Q: What does optB88-vdW//rev-vdW-DF2 give for the reaction Al(CH3CH(CH2)CH3)Br2* → AlBr2* + CH3CH(CH2)CH3* on Al-terminated Al3Ta(110) (remark: this method puts whole depositions too far uphill)?
A: The reaction energy with each species adsorbed separately is 0.56 eV.

Task: estimate the HISS result for an O vacancy with added 2 H near the interface of amorphous SiO2 on amorphous InGaZnO4 (model 2) (at a depth of 0.4 Å in amorphous SiO2 from interface 1) (remark: one site in one model; shallow levels aren't counted; the passivant doesn't stay bonded at the defect; includes a wider rearrangement of the stack; its depth differs with its charge).
Answer: equilibrium trap charge state with E_F at E_v of a-InGaZnO4 4 e and equilibrium charge state at E_F = E_C in a-InGaZnO4 0.00 e

Q: What does r2SCAN+rVV10 give for w-GaN:Sc with Sc at 29.2% of cation sites (zero pressure, single Ga34Sc14N48 SQS realization, uniform (no nucleation or domain walls) switching through the layered hexagonal structure)?
A: The transition-state volume per cation is 23.23 Å³, the c/a ratio at the transition state is 1.326 and the calculated bandgap (at the transition state) is 2.1 eV.

Q: What does LAK on r2SCAN geometries give for an In atom (bonded to 6 O; to 5 O without the defect; 4.00 Å from the defect) at an O vacancy holding two H (charge 0; as two H on metals; the missing O was bonded to 3 In; nearest metals In at 2.0 Å, In at 2.2 Å, In at 2.3 Å, Ga at 3.0 Å and Zn at 3.1 Å) in amorphous InGaZnO_x (In/Ga/Zn molar ratio 4/2/3) (remark: such values missed their lab check, which had only other elements; a learned potential made the glass)?
A: The ¹¹⁵In quadrupolar coupling constant C_Q is -284 MHz.

Task: estimate the r2SCAN+rVV10 result for the reaction Si-CH3 + HF → Si-F + CH4 of one molecule with one Si-CH3 bond in low-k organosilicate glass (SiCOH) with a 1:3 CH3:Si ratio (Si30C10O55H30 supercell) (single typical site: bond length 1.84 Å, Si under attack with 3 O and 1 C neighbors, departing C with 3 H and 1 Si neighbors and angles to the bond of 111°, 111° and 111°) (remark: this method missed its lab check on reaction energies; the glass is a bond-switching model).
Answer: G(products) − G(reactants) at 25 °C with the by-product in the gas phase and each gas at 1 bar -1.46 eV, G(products) − G(reactants) at 400 °C with the by-product in the gas phase and each gas at 1 bar -1.40 eV and G(products) − G(reactants) at 900 °C with the by-product in the gas phase and each gas at 1 bar -1.29 eV

Q: What does LAK on r2SCAN geometries give for a Zn atom (bonded to 4 O; 3.86 Å from the defect) at interstitial H (charge -1; as H on metal; nearest metals Ga at 1.6 Å, Ga at 2.1 Å, Ga at 2.9 Å, Zn at 3.1 Å and Zn at 3.2 Å) in amorphous gallium-zinc oxide (2:1 Ga:Zn) (remark: such values missed their lab check; a learned potential made the glass; usually not the lowest form at this charge; includes a lasting rearrangement of the glass)?
A: The ⁶⁷Zn NMR quadrupolar coupling parameter C_Q is -31.4 MHz.

Q: What does ωB97X-D3(BJ) give for gaseous CHF=CF⁻ (singlet, anion of: 1,2-difluorovinyl radical)?
A: The lowest Hirshfeld (stockholder) charge at any one fluorine centre is -0.21 e, the most positive Hirshfeld charge on a single F atom is -0.19 e, the Hirshfeld charge of the C atom with no attached H is -0.41 e and the Hirshfeld partial charge on the CH unit is -0.18 e.

Q: What does LAK on r2SCAN geometries give for an O atom (bonded to 3 Ga; 3.78 Å from the defect) at interstitial H (charge +1; as a hydroxyl; nearest metals Ga at 2.4 Å, In at 2.7 Å, Ga at 2.8 Å, Zn at 2.9 Å and In at 3.5 Å) in amorphous InGaZnO4 of low density (5.53 g/cm³) (remark: such values missed their lab check; a learned potential made the glass)?
A: The C_Q (e²qQ/h) of ¹⁷O is 4.16 MHz.